Task: estimate the HSE06 result for a vacancy–boron defect pair (V_O–B_Si) in hafnon (hafnium orthosilicate) (charge 0, spin 1/2, about Cs symmetry, nucleus: Si with 4 O at 1.62 to 1.63 Å, 3.6 Å from the atom with the most spin) (remark: the isotropic part lacks core polarization).
Answer: eigenvalue of A(²⁹Si) closest to zero -11.5 MHz, ²⁹Si A-tensor principal component of second-largest magnitude -11.5 MHz and largest-magnitude principal value of the ²⁹Si hyperfine tensor -13.6 MHz

Task: estimate the HSE06 result for a potassium–carbon defect pair (Kᵢ–C_O) in alpha-quartz silicon dioxide (P3₂21) (charge +1, spin 1, about C1 symmetry, nucleus: Si with 3 O at 1.61 to 1.63 Å and 1 C at 1.82 Å, 1.82 Å from the atom with the most spin) (remark: the isotropic part lacks core polarization).
Answer: eigenvalue of A(²⁹Si) closest to zero 29.8 MHz, ²⁹Si A-tensor principal component of second-largest magnitude 32.8 MHz and largest-magnitude principal value of the ²⁹Si hyperfine tensor 36.3 MHz

Q: What does HSE06 give for a vanadium dopant on a silicon site neighboring a sulfur dopant on a carbon site in 4H-silicon carbide (4H polytype, charge +1, spin 1, on the quasi-cubic site of C and the quasi-cubic site of Si, about C3v symmetry, nucleus: Si with 3 C at 1.84 to 1.85 Å and 1 S at 2.18 Å, 3.73 Å from the atom with the most spin, mean of 3 alike) (remark: the isotropic part lacks core polarization)?
A: The eigenvalue of A(²⁹Si) closest to zero is -4.25 MHz, the ²⁹Si A-tensor principal component of second-largest magnitude is -4.40 MHz and the largest-magnitude principal value of the ²⁹Si hyperfine tensor is -6.74 MHz.

Task: estimate the HSE06 result for a bismuth dopant on a silicon site (Bi_Si) in beta-silicon nitride (charge 0, spin 1/2, about Cs symmetry, nucleus: Si with 4 N at 1.69 to 1.76 Å, 3.97 Å from the atom with the most spin) (remark: this charge is never the stable one; the isotropic part lacks core polarization).
Answer: eigenvalue of A(²⁹Si) closest to zero 3.43 MHz, ²⁹Si A-tensor principal component of second-largest magnitude 5.81 MHz and largest-magnitude principal value of the ²⁹Si hyperfine tensor 6.32 MHz

Q: What does HSE06 give for a gallium–gold defect pair (Ga_Si–Au_Si) in diamond cubic silicon (Fd3̄m) (charge 0, spin 1, about C3v symmetry, nucleus: Si with 3 Si at 2.34 to 2.37 Å and 1 Ga at 2.39 Å, 4.01 Å from the atom with the most spin, mean of 3 alike) (remark: the ground state is unsure; the isotropic part lacks core polarization)?
A: The eigenvalue of A(²⁹Si) closest to zero is -4.51 MHz, the ²⁹Si A-tensor principal component of second-largest magnitude is -4.63 MHz and the largest-magnitude principal value of the ²⁹Si hyperfine tensor is -10.4 MHz.

Q: What does HSE06 give for a selenium dopant on a silicon site (Se_Si) in zincblende SiGe (an ordered alloy, charge +1, spin 1/2, about Td symmetry, nucleus: Si with 4 Ge at 2.38 to 2.40 Å, 2.38 Å from the atom with the most spin, mean of 12 alike) (remark: the isotropic part lacks core polarization)?
A: The eigenvalue of A(²⁹Si) closest to zero is 4.68 MHz, the ²⁹Si A-tensor principal component of second-largest magnitude is 4.85 MHz and the largest-magnitude principal value of the ²⁹Si hyperfine tensor is 5.28 MHz.